Simulation summary

Task: estimate the HSE06+D3 result for Mg₇HgIn₈Se₁₆S₄ in P3m1.
Answer: calculated band gap in the presence of spin-orbit coupling 1.41 eV, mass density 5.14 g/cm^3 and decomposition energy (negative if stable) 58 meV atom⁻¹

Task: estimate the r2SCANh result for Zr₇GeO₈Se₈ in R3.
Answer: calculated band gap in the presence of spin-orbit coupling 1.38 eV, mass density 6.04 g/cm^3 and decomposition energy (negative if stable) 167 meV atom⁻¹

Q: What does HSEsol give for Sr16HgZn7P16 in P1?
A: The calculated band gap in the presence of spin-orbit coupling is 1.47 eV, the mass density is 4.29 g/cm^3 and the decomposition energy (negative if stable) is -3 meV atom⁻¹.

Q: What does r2SCANh give for scandium indium aluminum nitride (ScIn₂₄Al₇N₃₂) in P1?
A: The calculated band gap in the presence of spin-orbit coupling is 1.46 eV, the mass density is 6.29 g/cm^3 and the decomposition energy (negative if stable) is 69 meV atom⁻¹.

Task: estimate the HSE06+D3 result for (NH₄)₈Ge(TeBr₆)₃Br₆ in Pm3̄m.
Answer: calculated band gap in the presence of spin-orbit coupling 2.02 eV, mass density 3.62 g/cm^3 and decomposition energy (negative if stable) 8 meV atom⁻¹

Q: What does r2SCANh give for BaAg8Cd3Zn12Ga8S32 in P1?
A: The calculated band gap in the presence of spin-orbit coupling is 2.66 eV, the mass density is 4.46 g/cm^3 and the decomposition energy (negative if stable) is 30 meV atom⁻¹.

Task: estimate the HSEsol result for PbMg17Zn18Se18S18 in P3m1.
Answer: calculated band gap in the presence of spin-orbit coupling 2.23 eV, mass density 3.86 g/cm^3 and decomposition energy (negative if stable) 55 meV atom⁻¹

Task: estimate the HSE06 result for Ba7SrTi8O24 in I4mm.
Answer: calculated band gap in the presence of spin-orbit coupling 3.37 eV, mass density 5.90 g/cm^3 and decomposition energy (negative if stable) 4 meV atom⁻¹

Task: estimate the HSEsol result for Mg₇Cd₈BeTe₈Se₈ in P1.
Answer: calculated band gap in the presence of spin-orbit coupling 1.41 eV, mass density 4.85 g/cm^3 and decomposition energy (negative if stable) 93 meV atom⁻¹

Q: What does HSEsol give for Mg₈Hg₈Zn₁₅BeSe₃₂ in P4̄?
A: The calculated band gap in the presence of spin-orbit coupling is 1.81 eV, the mass density is 5.63 g/cm^3 and the decomposition energy (negative if stable) is 26 meV atom⁻¹.

Task: estimate the B3LYP result for Ga₃₁O₄₅(BO₃) in R3.
Answer: calculated band gap in the presence of spin-orbit coupling 4.42 eV, mass density 6.18 g/cm^3 and decomposition energy (negative if stable) 78 meV atom⁻¹

Task: estimate the HSE06 result for Pb₇GeO₁₆ in Immm.
Answer: calculated band gap in the presence of spin-orbit coupling 0.20 eV

Q: What does HSE06 give for Ga7AlP8 in F-43m?
A: The calculated band gap in the presence of spin-orbit coupling is 2.23 eV.

Task: estimate the r2SCANh result for Bi₂₄SnGeO₄₀ in P23.
Answer: calculated band gap in the presence of spin-orbit coupling 3.28 eV, mass density 9.14 g/cm^3 and decomposition energy (negative if stable) 9 meV atom⁻¹

Task: estimate the r2SCANh result for silver gallium aluminum oxide (Ag₈GaAl₇O₁₆) in P1.
Answer: calculated band gap in the presence of spin-orbit coupling 2.02 eV, mass density 5.59 g/cm^3 and decomposition energy (negative if stable) 69 meV atom⁻¹

Q: What does r2SCANh give for magnesium mercury cadmium sulfide (Mg₇HgCd₁₆S₂₄) in Pm?
A: The calculated band gap in the presence of spin-orbit coupling is 2.74 eV, the mass density is 4.15 g/cm^3 and the decomposition energy (negative if stable) is 9 meV atom⁻¹.